When ordered Hf0.75Zr0.25O2 (P-42m) (+0.5% uniaxial strain along [001]) is calculated with PBE, the average strain perpendicular to the loading direction is -0.048 %.

We ran PBEsol on CoAgNi (P3m1) (-2.25% uniaxial strain along [0001]) (remark: doubtful) and found that its average strain perpendicular to the loading direction is 0.563 %.

We ran PBEsol on Cu3AsSe4 (I-42m) (+1.5% uniaxial strain along [001]) and found that its average strain perpendicular to the loading direction is -0.595 %.

When Ge2As2Te5 (P-3m1) (+0.5% uniaxial strain along [11-20]) is calculated with rev-vdW-DF2, the average strain perpendicular to the loading direction is -0.155 %.

When Al2NP (P3m1) (-1.2% uniaxial strain along [1-100]) is calculated with PBE, the average strain perpendicular to the loading direction is 0.294 %.

We ran PBEsol on Mg2Ni3Ga (R-3m) (+4.5% uniaxial strain along [1-100]) and found that its average strain perpendicular to the loading direction is -0.985 %.

We ran PBEsol on Ce2Ru3Pt3B4 (P6/mmm) (-0.75% uniaxial strain along [0001]) and found that its average strain perpendicular to the loading direction is 0.256 %.

We ran PBEsol on CuAu-ordered In0.5Ga0.5Sb (+1% uniaxial strain along [110]) and found that its average strain perpendicular to the loading direction is -0.347 %.

When h-BN (-3% uniaxial strain along [1-100]) is calculated with rev-vdW-DF2, the average strain perpendicular to the loading direction is 0.241 %.

When Ti4CoAlN2 (P-6m2) (+1.5% uniaxial strain along [0001]) is calculated with r2SCAN, the average strain perpendicular to the loading direction is -0.326 %.

When In2AlP3 (P3m1) (-1.6% uniaxial strain along [0001]) is calculated with PBE, the average strain perpendicular to the loading direction is 0.359 %.

We ran PBEsol on Mg6N2PSb (P4/mmm) (-1.2% uniaxial strain along [110]) and found that its average strain perpendicular to the loading direction is 0.220 %.

When MgZn3O4 (P3m1) (-1.6% uniaxial strain along [1-100]) is calculated with LDA, the average strain perpendicular to the loading direction is 0.592 %.

We ran PBE on SrCa3Hg2Sn2 (P-4m2) (+3% uniaxial strain along [001]) and found that its average strain perpendicular to the loading direction is -0.542 %.

We ran PBEsol on Ti3Nb2CN4 (R3m) (-2% uniaxial strain along [0001]) and found that its average strain perpendicular to the loading direction is 0.669 %.

We ran PBE on AgIn2 (R3m) (+0.75% uniaxial strain along [11-20]) (remark: doubtful: the cells may differ in a second way, such as a distortion that only some of them made, so their differences needn't come from the stated change) and found that its average strain perpendicular to the loading direction is -0.084 %.

We ran PBEsol on WMo2CrN4 (P3m1) (-1.5% uniaxial strain along [0001]) and found that its average strain perpendicular to the loading direction is 0.394 %.

We ran rev-vdW-DF2 on WMo3SeTe7 (P3m1) (-3% uniaxial strain along [11-20]) and found that its average strain perpendicular to the loading direction is 0.589 %.

When Mn3FeSi4 (R3) (-1% uniaxial strain along [0001]) is calculated with PBE, the average strain perpendicular to the loading direction is 0.235 %.

When Ta2TiCo9 (P-3m1) (+1.2% uniaxial strain along [0001]) is calculated with PBE, the average strain perpendicular to the loading direction is -0.240 %.

When corundum-type In2O3 (R-3c) (+1.5% uniaxial strain along [0001]) is calculated with PBEsol, the average strain perpendicular to the loading direction is -0.393 %.

We ran PBEsol on IrCo2 (P-3m1) (+2.4% uniaxial strain along [0001]) (remark: not the ground state) and found that its average strain perpendicular to the loading direction is -0.403 %.

When MgZrBi2 (R-3m) (-0.5% uniaxial strain along [0001]) is calculated with PBEsol, the average strain perpendicular to the loading direction is 0.193 %.

We ran PBEsol on BaCrSb2 (I4/mmm) (-1.5% uniaxial strain along [001]) and found that its average strain perpendicular to the loading direction is 0.547 %.